indium phosphide (space group F-43m), manganese on the indium sublattice at the P-core 90° Shockley partial dislocation, Burgers vector 1/6⟨112⟩, line along ⟨110⟩, glide plane (111), core structure: glide set, with the double-period reconstruction, one defect per 16.7 Å of line by DFT-r2SCAN (remark: this method missed its lab check in Si; includes the potential of a charged line, which depends on the cell) -> binding energy to the dislocation (positive if they attract, charge -1) 0.52 eV
SiBr2I* → SiBr2* + I* on Si-terminated HfSi(210) (b < c < a) by harmonic transition-state theory on RPBE//rev-vdW-DF2 -> log10 of the forward rate constant in s⁻¹ (200 °C) 12.0, log10 of the forward rate constant in s⁻¹ (300 °C) 12.1, log10 of the forward rate constant in s⁻¹ (400 °C) 12.2, log10 of the backward rate constant in s⁻¹ (300 °C, per site at unit coverages) 9.6